Calculated properties

LDA run on CoNi2Sn4 (R-3m), Al substituting for Ni, 12.5% Al finished: density of states within about 0.4 eV of the Fermi level = 0.565 states/eV per atom